Relaxed structures from a DFT study of these cases:
- a Se vacancy with added F near the interface of h-BN on monolayer WSe2
- a Se vacancy near the interface of h-BN on monolayer WSe2

They can include metastable forms and reference structures, such as a clean host or a free molecule. Learned potentials proposed many of the starting structures, and made any amorphous part.

A periodic cell (B84FN84Se31W16, net moment 1 μB), relaxed in r2SCAN+rVV10:
216
Lattice="13.1978 0 0 0 11.4296 0 0 0 16.7688" pbc="T T T"
Se 2.615 3.48 1.497
Se 6.011 3.482 1.5
Se 1.032 0.548 1.594
Se 7.595 0.547 1.596
Se 4.316 0.604 1.558
Se 10.914 0.568 1.616
Se 9.266 3.428 1.595
Se 12.557 3.431 1.595
Se 1.001 6.314 1.579
Se 4.313 6.308 1.565
Se 7.631 6.315 1.58
Se 10.911 6.299 1.597
Se 2.649 9.171 1.576
Se 5.978 9.168 1.576
Se 9.267 9.162 1.611
Se 12.557 9.159 1.611
W 4.311 2.583 3.088
W 1.043 2.475 3.232
W 7.585 2.474 3.234
W 2.656 5.341 3.22
W 5.974 5.344 3.22
W 4.314 8.218 3.231
W 5.917 11.046 3.24
W 2.714 11.05 3.237
W 10.914 2.48 3.266
W 9.26 5.343 3.255
W 12.568 5.345 3.254
W 1.02 8.203 3.262
W 7.609 8.203 3.262
W 10.912 8.197 3.274
W 9.248 11.059 3.281
W 12.58 11.058 3.28
F 4.316 0.218 4.543
Se 1.087 0.584 4.915
Se 7.54 0.584 4.917
Se 10.915 0.582 4.938
Se 2.717 3.396 4.868
Se 5.908 3.399 4.866
Se 9.238 3.426 4.91
Se 12.587 3.429 4.908
Se 1.032 6.283 4.914
Se 4.313 6.293 4.881
Se 7.599 6.283 4.914
Se 10.912 6.28 4.927
Se 12.57 9.148 4.937
Se 2.683 9.165 4.913
Se 5.944 9.162 4.915
Se 9.254 9.151 4.938
B 2.698 0.371 8.305
N 4.111 0.642 8.285
B 0.341 1.187 8.341
B 6.94 1.186 8.325
N 1.755 1.46 8.323
N 8.354 1.46 8.349
B 4.583 2.003 8.302
N 5.998 2.275 8.316
B 2.227 2.82 8.322
N 3.641 3.092 8.317
B 6.468 3.636 8.328
B 13.067 3.636 8.346
N 1.283 3.908 8.334
N 7.882 3.908 8.344
B 4.112 4.452 8.323
N 5.526 4.725 8.327
B 1.754 5.269 8.35
N 3.168 5.54 8.331
B 3.64 6.901 8.338
N 5.055 7.174 8.343
N 2.697 7.989 8.344
B 5.526 8.535 8.337
N 6.94 8.806 8.348
B 3.168 9.351 8.324
N 4.582 9.623 8.315
B 0.812 10.167 8.341
B 7.411 10.167 8.339
N 2.226 10.44 8.319
B 5.054 10.983 8.301
N 6.468 11.255 8.317
N 13.067 11.256 8.343
B 9.297 0.371 8.368
N 10.71 0.643 8.395
B 11.182 2.002 8.374
N 12.596 2.275 8.356
B 8.825 2.82 8.351
N 10.24 3.092 8.363
B 10.71 4.452 8.355
N 12.124 4.725 8.353
B 8.353 5.269 8.363
N 9.767 5.541 8.356
B 5.997 6.085 8.353
B 12.596 6.086 8.37
N 0.812 6.357 8.384
N 7.411 6.357 8.384
B 10.239 6.901 8.364
N 11.654 7.175 8.368
B 1.284 7.717 8.366
B 7.882 7.717 8.37
N 9.296 7.989 8.368
B 12.125 8.535 8.366
N 0.342 8.806 8.363
B 9.767 9.351 8.362
N 11.181 9.623 8.363
N 8.825 10.44 8.354
B 11.652 10.984 8.369
N 2.69 0.374 11.604
N 9.289 0.374 11.627
B 4.104 0.646 11.601
B 10.703 0.646 11.629
N 0.333 1.19 11.618
N 6.932 1.19 11.611
B 1.747 1.462 11.608
B 8.346 1.462 11.62
N 4.575 2.006 11.598
N 11.174 2.007 11.629
B 5.989 2.279 11.605
B 12.588 2.279 11.623
N 2.219 2.823 11.606
N 8.817 2.823 11.623
B 3.633 3.095 11.602
B 10.232 3.095 11.627
N 6.461 3.639 11.609
N 13.06 3.639 11.621
B 1.276 3.912 11.614
B 7.875 3.912 11.618
N 4.104 4.456 11.605
N 10.703 4.456 11.629
B 5.518 4.728 11.608
B 12.117 4.728 11.627
N 1.747 5.272 11.615
N 8.346 5.272 11.624
B 3.161 5.544 11.61
B 9.76 5.544 11.629
N 5.989 6.088 11.613
N 12.588 6.088 11.628
B 0.805 6.361 11.622
B 7.403 6.361 11.62
N 3.633 6.905 11.611
N 10.231 6.905 11.633
B 5.047 7.177 11.612
B 11.646 7.177 11.632
N 1.276 7.722 11.621
N 7.875 7.722 11.624
B 2.69 7.994 11.614
B 9.289 7.994 11.63
N 5.518 8.538 11.612
N 12.117 8.538 11.632
B 0.333 8.81 11.625
B 6.932 8.81 11.618
N 3.161 9.354 11.61
N 9.76 9.354 11.632
B 4.575 9.626 11.607
B 11.174 9.626 11.633
N 0.805 10.171 11.62
N 7.404 10.171 11.619
B 2.219 10.443 11.611
B 8.817 10.443 11.626
N 5.047 10.987 11.603
N 11.646 10.987 11.631
B 6.461 11.259 11.61
B 13.06 11.259 11.623
B 2.689 0.371 14.876
B 9.287 0.371 14.898
N 4.102 0.642 14.851
N 10.701 0.642 14.882
B 0.332 1.186 14.898
B 6.931 1.186 14.892
N 1.746 1.459 14.885
N 8.345 1.459 14.899
B 4.574 2.002 14.862
B 11.173 2.002 14.891
N 5.988 2.274 14.877
N 12.587 2.274 14.897
B 2.217 2.82 14.878
B 8.816 2.82 14.898
N 3.632 3.091 14.868
N 10.231 3.091 14.899
B 6.459 3.636 14.884
B 13.058 3.635 14.895
N 1.274 3.908 14.883
N 7.873 3.908 14.894
B 4.102 4.452 14.879
B 10.701 4.452 14.908
N 5.516 4.725 14.879
N 12.115 4.725 14.905
B 1.745 5.269 14.876
B 8.344 5.269 14.889
N 3.159 5.54 14.885
N 9.758 5.54 14.911
B 5.988 6.085 14.873
B 12.587 6.085 14.89
N 0.802 6.357 14.863
N 7.402 6.357 14.863
B 3.631 6.901 14.886
B 10.23 6.901 14.909
N 5.046 7.174 14.881
N 11.645 7.174 14.905
B 1.274 7.717 14.882
B 7.873 7.717 14.885
N 2.688 7.989 14.889
N 9.287 7.989 14.906
B 5.517 8.534 14.887
B 12.116 8.534 14.909
N 0.333 8.806 14.901
N 6.931 8.806 14.891
B 3.159 9.35 14.893
B 9.758 9.35 14.913
N 4.573 9.623 14.892
N 11.172 9.623 14.917
B 0.803 10.167 14.906
B 7.402 10.167 14.903
N 2.217 10.44 14.897
N 8.816 10.44 14.912
B 5.044 10.984 14.88
B 11.643 10.984 14.904
N 6.458 11.255 14.898
N 13.057 11.255 14.911

A periodic cell (B84FN84Se31W16, charge -2, net moment 1 μB), relaxed in r2SCAN+rVV10:
216
Lattice="13.1978 0 0 0 11.4296 0 0 0 16.7688" pbc="T T T"
Se 4.334 0.471 1.345
Se 2.649 3.316 1.508
Se 6.009 3.321 1.506
Se 10.932 0.408 1.605
Se 9.279 3.256 1.593
Se 12.574 3.263 1.592
Se 1.029 6.149 1.579
Se 10.928 6.132 1.606
Se 4.329 6.176 1.567
Se 7.637 6.15 1.581
Se 9.287 9.002 1.621
Se 12.568 8.993 1.622
Se 2.666 9.07 1.647
Se 5.991 9.064 1.649
Se 1.101 0.35 1.659
Se 7.555 0.348 1.663
W 4.332 2.298 3.052
W 1.061 2.327 3.225
W 7.593 2.329 3.225
W 2.692 5.187 3.222
W 5.97 5.192 3.221
W 10.929 2.308 3.268
W 9.267 5.169 3.254
W 12.594 5.174 3.254
W 1 8.021 3.271
W 7.663 8.021 3.272
W 10.926 8.034 3.282
W 4.327 8.052 3.259
W 9.306 10.886 3.294
W 12.556 10.882 3.293
W 2.966 11.014 3.273
W 5.688 11.008 3.277
Se 2.761 3.203 4.841
Se 5.897 3.213 4.842
Se 1.147 0.409 4.892
Se 7.509 0.409 4.891
Se 9.244 3.254 4.906
Se 12.61 3.261 4.906
Se 1.058 6.105 4.923
Se 4.33 6.136 4.9
Se 7.608 6.105 4.922
Se 10.929 6.106 4.922
Se 2.684 9.028 4.909
Se 5.974 9.019 4.911
Se 12.579 8.979 4.949
Se 10.933 0.432 4.971
Se 9.276 8.987 4.951
F 4.333 11.35 4.976
B 2.695 0.414 8.293
N 4.108 0.686 8.29
B 0.338 1.23 8.335
B 6.936 1.229 8.317
N 1.752 1.503 8.318
N 8.351 1.503 8.35
B 4.58 2.045 8.298
N 5.994 2.318 8.32
B 2.224 2.863 8.311
B 8.822 2.863 8.346
N 3.638 3.135 8.319
B 6.464 3.678 8.319
B 13.064 3.679 8.342
N 1.279 3.952 8.333
N 7.878 3.952 8.344
B 4.108 4.495 8.317
N 5.522 4.768 8.324
B 1.75 5.313 8.346
N 3.164 5.584 8.338
B 5.993 6.129 8.346
B 3.636 6.945 8.337
N 5.051 7.218 8.343
B 5.522 8.579 8.327
B 3.165 9.394 8.315
N 4.579 9.666 8.312
B 0.81 10.211 8.339
B 7.407 10.211 8.337
N 2.222 10.483 8.319
B 5.049 11.027 8.29
N 6.464 11.298 8.321
B 9.293 0.415 8.366
N 10.707 0.687 8.409
B 11.179 2.046 8.379
N 12.593 2.318 8.367
N 10.237 3.135 8.372
B 10.707 4.496 8.355
N 12.121 4.769 8.356
B 8.349 5.313 8.361
N 9.763 5.584 8.367
B 12.593 6.129 8.367
N 0.808 6.401 8.391
N 7.407 6.401 8.39
B 10.235 6.945 8.368
N 11.65 7.218 8.373
B 1.281 7.761 8.37
B 7.878 7.762 8.376
N 2.694 8.032 8.358
N 9.293 8.033 8.387
B 12.122 8.579 8.365
N 6.937 8.85 8.359
N 0.339 8.85 8.375
B 9.764 9.394 8.364
N 11.178 9.667 8.371
N 8.822 10.483 8.358
B 11.649 11.028 8.371
N 13.063 11.299 8.351
N 2.685 0.421 11.59
N 9.284 0.421 11.626
B 4.099 0.693 11.586
B 10.698 0.693 11.629
N 0.329 1.237 11.613
N 6.928 1.237 11.601
B 1.743 1.509 11.598
B 8.341 1.509 11.615
N 4.571 2.053 11.583
N 11.17 2.053 11.628
B 5.985 2.325 11.593
B 12.584 2.325 11.62
N 2.214 2.87 11.596
N 8.813 2.87 11.62
B 3.628 3.142 11.59
B 10.227 3.142 11.627
N 6.456 3.686 11.601
N 13.055 3.686 11.62
B 1.272 3.958 11.609
B 7.87 3.958 11.615
N 4.099 4.503 11.597
N 10.698 4.503 11.631
B 5.513 4.775 11.602
B 12.113 4.775 11.628
N 1.743 5.319 11.613
N 8.342 5.319 11.624
B 3.157 5.591 11.606
B 9.756 5.591 11.631
N 5.985 6.135 11.61
N 12.584 6.135 11.631
B 0.8 6.408 11.622
B 7.399 6.408 11.619
N 3.628 6.952 11.608
N 10.227 6.952 11.636
B 5.042 7.224 11.608
B 11.641 7.224 11.635
N 1.271 7.768 11.621
N 7.87 7.768 11.624
B 2.686 8.04 11.61
B 9.284 8.04 11.632
N 5.513 8.585 11.606
N 12.112 8.585 11.635
B 0.329 8.857 11.624
B 6.927 8.857 11.614
N 3.157 9.401 11.602
N 9.756 9.401 11.634
B 4.571 9.673 11.597
B 11.17 9.673 11.634
N 0.8 10.217 11.616
N 7.399 10.217 11.613
B 2.214 10.49 11.601
B 8.813 10.49 11.624
N 5.042 11.034 11.589
N 11.641 11.034 11.631
B 6.456 11.306 11.599
B 13.055 11.306 11.62
B 2.684 0.42 14.846
N 4.096 0.692 14.781
B 4.568 2.051 14.821
N 5.982 2.323 14.841
N 3.627 3.141 14.838
B 5.038 11.034 14.844
B 9.282 0.42 14.901
N 10.695 0.692 14.875
B 0.327 1.236 14.893
B 6.924 1.236 14.875
N 1.741 1.509 14.864
N 8.339 1.509 14.893
B 11.168 2.052 14.888
N 12.582 2.324 14.883
B 2.212 2.869 14.867
B 8.81 2.869 14.9
N 10.226 3.141 14.889
B 6.453 3.684 14.879
B 13.053 3.685 14.897
N 1.268 3.958 14.877
N 7.867 3.958 14.89
B 4.097 4.501 14.872
B 10.696 4.501 14.91
N 5.511 4.774 14.873
N 12.11 4.774 14.905
B 1.739 5.318 14.879
B 8.338 5.318 14.893
N 3.153 5.59 14.878
N 9.752 5.59 14.906
B 5.982 6.135 14.879
B 12.582 6.135 14.899
N 0.797 6.407 14.862
N 7.396 6.407 14.86
B 3.626 6.951 14.889
B 10.224 6.951 14.915
N 5.04 7.224 14.881
N 11.639 7.224 14.911
B 1.269 7.767 14.885
B 7.867 7.767 14.886
N 2.683 8.039 14.88
N 9.282 8.038 14.899
B 5.511 8.585 14.887
B 12.111 8.585 14.918
N 0.328 8.856 14.896
N 6.926 8.856 14.881
B 3.155 9.4 14.884
B 9.753 9.4 14.92
N 4.568 9.673 14.868
N 11.167 9.673 14.919
B 0.798 10.217 14.903
B 7.396 10.217 14.897
N 2.212 10.489 14.876
N 8.81 10.489 14.909
B 11.638 11.034 14.907
N 6.453 11.305 14.864
N 13.052 11.305 14.901

A periodic cell (B84FN84Se31W16, charge -3), relaxed in r2SCAN+rVV10:
216
Lattice="13.1978 0 0 0 11.4296 0 0 0 16.7688" pbc="T T T"
Se 4.304 0.449 1.336
Se 2.621 3.295 1.498
Se 5.984 3.303 1.493
Se 10.904 0.379 1.589
Se 9.253 3.222 1.587
Se 12.545 3.229 1.589
Se 1 6.114 1.573
Se 7.61 6.115 1.575
Se 10.899 6.104 1.601
Se 4.298 6.158 1.574
Se 9.255 8.977 1.631
Se 12.541 8.964 1.63
Se 1.089 0.303 1.682
Se 7.505 0.302 1.689
Se 2.628 9.026 1.654
Se 5.97 9.019 1.655
W 4.308 2.285 3.031
W 1.041 2.308 3.217
W 7.556 2.317 3.216
W 9.239 5.136 3.249
W 12.565 5.143 3.25
W 2.656 5.153 3.221
W 5.945 5.162 3.219
W 10.9 2.268 3.264
W 0.963 7.969 3.275
W 4.298 8.027 3.273
W 7.641 7.969 3.277
W 10.897 8.002 3.281
W 5.597 10.942 3.297
W 9.293 10.874 3.296
W 12.51 10.863 3.295
W 2.987 10.953 3.291
Se 2.743 3.163 4.836
Se 5.863 3.181 4.837
Se 1.126 0.372 4.88
Se 7.467 0.375 4.876
Se 9.214 3.22 4.899
Se 12.584 3.227 4.898
Se 1.024 6.06 4.929
Se 4.3 6.103 4.899
Se 7.584 6.06 4.927
Se 10.9 6.072 4.92
Se 12.547 8.948 4.944
Se 2.632 8.97 4.929
Se 5.967 8.959 4.934
Se 9.249 8.961 4.945
Se 10.906 0.409 4.987
F 4.3 11.257 5.016
B 2.704 0.421 8.287
N 4.117 0.694 8.286
B 0.347 1.237 8.33
B 6.945 1.236 8.311
N 1.761 1.511 8.315
N 8.36 1.51 8.348
B 4.589 2.053 8.292
N 6.003 2.325 8.318
B 2.232 2.87 8.303
B 8.831 2.87 8.338
N 3.647 3.143 8.317
B 6.473 3.685 8.313
B 13.073 3.686 8.335
N 1.288 3.959 8.331
N 7.887 3.959 8.341
B 4.117 4.503 8.314
B 10.716 4.503 8.349
N 5.531 4.776 8.325
B 1.759 5.32 8.344
N 3.173 5.591 8.344
B 6.002 6.137 8.344
B 3.645 6.952 8.341
N 5.06 7.225 8.349
B 5.531 8.586 8.326
B 3.174 9.401 8.315
N 4.588 9.673 8.315
B 0.819 10.219 8.336
B 7.415 10.218 8.336
N 2.231 10.49 8.32
B 5.059 11.034 8.287
N 6.473 11.305 8.324
B 9.302 0.422 8.363
N 10.715 0.694 8.414
B 11.188 2.053 8.375
N 12.602 2.325 8.366
N 10.246 3.143 8.368
N 12.13 4.776 8.352
B 8.357 5.32 8.356
N 9.772 5.591 8.366
B 12.602 6.137 8.361
N 0.817 6.409 8.394
N 7.415 6.409 8.392
B 10.244 6.952 8.364
N 11.659 7.226 8.37
B 1.29 7.769 8.372
B 7.887 7.769 8.376
N 2.703 8.04 8.369
N 9.302 8.04 8.389
B 12.131 8.586 8.358
N 0.348 8.858 8.375
N 6.946 8.858 8.365
B 9.773 9.402 8.361
N 11.187 9.675 8.37
N 8.831 10.491 8.359
B 11.658 11.036 8.37
N 13.072 11.306 8.353
N 2.693 0.431 11.59
N 9.292 0.431 11.624
B 4.108 0.703 11.587
B 10.706 0.703 11.627
N 0.337 1.247 11.612
N 6.936 1.247 11.6
B 1.751 1.519 11.597
B 8.35 1.519 11.613
N 4.579 2.064 11.583
N 11.178 2.064 11.625
B 5.993 2.336 11.593
B 12.592 2.336 11.618
N 2.222 2.88 11.595
N 8.821 2.88 11.618
B 3.636 3.152 11.59
B 10.235 3.152 11.624
N 6.465 3.696 11.6
N 13.063 3.696 11.617
B 1.28 3.969 11.608
B 7.878 3.969 11.613
N 4.108 4.513 11.597
N 10.707 4.513 11.627
B 5.522 4.785 11.602
B 12.121 4.785 11.625
N 1.751 5.329 11.612
N 8.35 5.329 11.621
B 3.165 5.601 11.606
B 9.764 5.601 11.628
N 5.993 6.146 11.611
N 12.592 6.146 11.628
B 0.808 6.418 11.621
B 7.407 6.418 11.618
N 3.636 6.962 11.611
N 10.235 6.962 11.634
B 5.05 7.234 11.61
B 11.649 7.234 11.633
N 1.28 7.779 11.622
N 7.878 7.779 11.624
B 2.694 8.051 11.612
B 9.292 8.051 11.631
N 5.522 8.595 11.609
N 12.121 8.595 11.634
B 0.337 8.867 11.625
B 6.936 8.867 11.615
N 3.165 9.411 11.605
N 9.764 9.411 11.633
B 4.579 9.684 11.6
B 11.178 9.684 11.633
N 0.808 10.228 11.617
N 7.407 10.228 11.614
B 2.222 10.5 11.603
B 8.821 10.5 11.624
N 5.05 11.044 11.59
N 11.649 11.044 11.63
B 6.464 11.316 11.6
B 13.063 11.316 11.62
N 4.104 0.705 14.779
B 4.576 2.064 14.824
N 5.99 2.336 14.838
N 3.635 3.154 14.837
B 5.046 11.047 14.849
B 2.692 0.433 14.852
B 9.29 0.433 14.904
N 10.703 0.705 14.87
B 0.335 1.248 14.896
B 6.932 1.248 14.878
N 1.749 1.522 14.866
N 8.347 1.522 14.892
B 11.175 2.064 14.886
N 12.589 2.336 14.877
B 2.22 2.882 14.872
B 8.818 2.882 14.903
N 10.233 3.154 14.885
B 6.46 3.697 14.882
B 13.06 3.697 14.897
N 1.276 3.97 14.874
N 7.875 3.97 14.888
B 4.105 4.514 14.874
B 10.704 4.514 14.909
N 5.519 4.787 14.872
N 12.118 4.787 14.901
B 1.747 5.331 14.879
B 8.345 5.331 14.893
N 3.161 5.602 14.875
N 9.76 5.602 14.901
B 5.99 6.148 14.882
B 12.59 6.148 14.9
N 0.805 6.42 14.859
N 7.404 6.42 14.857
B 3.634 6.964 14.892
B 10.232 6.963 14.916
N 5.048 7.237 14.881
N 11.647 7.237 14.91
B 1.278 7.78 14.887
B 7.875 7.78 14.888
N 2.691 8.051 14.878
N 9.29 8.051 14.897
B 5.519 8.598 14.894
B 12.119 8.597 14.924
N 0.335 8.869 14.898
N 6.934 8.869 14.883
B 3.162 9.413 14.89
B 9.76 9.413 14.924
N 4.576 9.686 14.87
N 11.175 9.686 14.919
B 0.807 10.23 14.909
B 7.403 10.23 14.902
N 2.22 10.502 14.879
N 8.818 10.502 14.91
B 11.646 11.047 14.908
N 6.46 11.317 14.863
N 13.06 11.317 14.9

A periodic cell (B84FN84Se31W16, charge -1), relaxed in r2SCAN+rVV10:
216
Lattice="13.1978 0 0 0 11.4296 0 0 0 16.7688" pbc="T T T"
Se 4.322 0.51 1.399
Se 7.639 0.506 1.515
Se 5.976 9.058 1.522
Se 1.067 0.483 1.636
Se 10.929 0.514 1.581
Se 2.713 3.346 1.635
Se 5.897 3.344 1.611
Se 9.257 3.371 1.582
Se 12.574 3.379 1.589
Se 4.31 6.231 1.584
Se 7.6 6.203 1.592
Se 10.915 6.224 1.604
Se 1.026 6.25 1.605
Se 9.272 9.076 1.587
Se 12.571 9.083 1.604
Se 2.659 9.157 1.625
W 5.908 11.02 3.076
W 7.596 2.388 3.217
W 10.915 2.419 3.248
W 7.606 8.131 3.233
W 4.331 8.153 3.229
W 9.257 10.994 3.228
W 4.313 2.206 3.26
W 1.014 2.421 3.258
W 2.677 5.305 3.263
W 5.936 5.276 3.263
W 9.252 5.266 3.257
W 12.576 5.278 3.264
W 10.917 8.133 3.262
W 1.011 8.155 3.281
W 12.548 10.979 3.264
W 2.855 11.104 3.265
Se 1.054 0.507 4.895
Se 7.499 0.487 4.852
Se 10.889 0.518 4.917
F 3.885 0.773 4.896
Se 2.694 3.345 4.891
Se 5.923 3.29 4.898
Se 9.232 3.346 4.899
Se 12.563 3.369 4.922
Se 1.029 6.238 4.936
Se 7.594 6.23 4.916
Se 10.906 6.22 4.92
Se 4.317 6.26 4.923
Se 9.244 9.095 4.902
Se 12.558 9.092 4.94
Se 2.727 9.172 4.909
Se 5.932 9.194 4.856
B 2.695 0.383 8.303
N 4.108 0.654 8.302
B 0.339 1.199 8.335
B 6.936 1.198 8.316
N 1.752 1.472 8.323
N 8.351 1.471 8.336
B 4.58 2.013 8.31
N 5.994 2.286 8.326
B 2.224 2.831 8.324
B 8.822 2.832 8.341
N 3.638 3.103 8.329
B 6.464 3.647 8.328
B 13.064 3.647 8.347
N 1.28 3.92 8.341
N 7.878 3.92 8.342
B 4.108 4.463 8.329
N 5.522 4.737 8.332
N 3.164 5.552 8.342
B 3.637 6.913 8.341
N 5.051 7.186 8.344
N 2.694 8.001 8.349
B 5.522 8.547 8.326
N 6.937 8.818 8.338
B 3.165 9.363 8.318
B 9.764 9.363 8.347
N 4.579 9.634 8.31
B 0.81 10.179 8.336
B 7.407 10.179 8.322
N 2.222 10.452 8.319
N 8.822 10.452 8.338
B 5.05 10.996 8.297
N 6.465 11.267 8.31
N 13.063 11.267 8.34
B 9.293 0.383 8.35
N 10.707 0.655 8.386
B 11.179 2.014 8.367
N 12.593 2.286 8.357
N 10.237 3.104 8.36
B 10.707 4.464 8.352
N 12.121 4.737 8.356
B 1.75 5.281 8.357
B 8.349 5.281 8.358
N 9.764 5.552 8.355
B 5.994 6.097 8.351
B 12.593 6.098 8.371
N 0.808 6.369 8.396
N 7.407 6.369 8.384
B 10.236 6.913 8.357
N 11.65 7.186 8.367
B 1.28 7.729 8.369
B 7.878 7.729 8.36
N 9.293 8.001 8.361
B 12.122 8.547 8.359
N 0.338 8.818 8.365
N 11.178 9.635 8.355
B 11.649 10.996 8.359
N 2.688 0.393 11.595
N 9.287 0.393 11.612
B 4.103 0.665 11.591
B 10.701 0.665 11.617
N 0.332 1.209 11.613
N 6.931 1.209 11.597
B 1.746 1.481 11.604
B 8.345 1.481 11.607
N 4.574 2.025 11.592
N 11.173 2.025 11.621
B 5.988 2.298 11.596
B 12.587 2.297 11.619
N 2.217 2.842 11.606
N 8.816 2.842 11.614
B 3.631 3.114 11.601
B 10.23 3.114 11.62
N 6.459 3.658 11.605
N 13.058 3.658 11.623
B 1.275 3.93 11.617
B 7.873 3.93 11.612
N 4.103 4.475 11.607
N 10.701 4.474 11.626
B 5.517 4.747 11.607
B 12.116 4.747 11.627
N 1.746 5.291 11.621
N 8.345 5.291 11.619
B 3.16 5.563 11.614
B 9.759 5.563 11.624
N 5.988 6.107 11.611
N 12.587 6.107 11.63
B 0.803 6.38 11.624
B 7.402 6.38 11.614
N 3.631 6.924 11.613
N 10.23 6.924 11.627
B 5.045 7.196 11.608
B 11.644 7.196 11.628
N 1.274 7.74 11.621
N 7.873 7.74 11.614
B 2.689 8.012 11.612
B 9.287 8.012 11.62
N 5.517 8.557 11.602
N 12.116 8.556 11.627
B 0.332 8.829 11.621
B 6.931 8.829 11.605
N 3.16 9.373 11.603
N 9.759 9.373 11.619
B 4.574 9.645 11.596
B 11.173 9.645 11.622
N 0.803 10.189 11.614
N 7.402 10.189 11.602
B 2.217 10.462 11.602
B 8.816 10.462 11.61
N 5.045 11.006 11.589
N 11.644 11.006 11.62
B 6.459 11.278 11.594
B 13.058 11.278 11.615
N 4.106 0.666 14.798
B 4.578 2.026 14.84
B 5.048 11.008 14.839
B 2.693 0.394 14.852
B 9.292 0.394 14.872
N 10.705 0.666 14.859
B 0.337 1.21 14.896
B 6.935 1.21 14.864
N 1.75 1.483 14.876
N 8.349 1.483 14.867
B 11.177 2.026 14.88
N 5.992 2.298 14.857
N 12.591 2.298 14.893
B 2.222 2.843 14.887
B 8.82 2.843 14.886
N 3.636 3.115 14.867
N 10.235 3.115 14.886
B 6.463 3.659 14.885
B 13.062 3.659 14.907
N 1.278 3.932 14.903
N 7.877 3.932 14.891
B 4.107 4.475 14.892
B 10.705 4.475 14.907
N 5.521 4.748 14.89
N 12.12 4.748 14.91
B 1.749 5.292 14.895
B 8.348 5.292 14.888
N 3.163 5.564 14.899
N 9.762 5.564 14.904
B 5.992 6.109 14.879
B 12.591 6.109 14.899
N 0.807 6.381 14.874
N 7.406 6.381 14.857
B 3.635 6.925 14.894
B 10.234 6.925 14.903
N 5.05 7.198 14.881
N 11.649 7.198 14.904
B 1.279 7.741 14.887
B 7.877 7.741 14.869
N 2.693 8.013 14.887
N 9.291 8.013 14.885
B 5.521 8.558 14.873
B 12.12 8.558 14.905
N 0.337 8.83 14.894
N 6.936 8.83 14.86
B 3.164 9.374 14.881
B 9.762 9.374 14.895
N 4.577 9.647 14.863
N 11.176 9.647 14.902
B 0.808 10.191 14.898
B 7.406 10.191 14.872
N 2.221 10.463 14.878
N 8.82 10.463 14.883
B 11.648 11.007 14.891
N 6.462 11.279 14.858
N 13.062 11.279 14.9
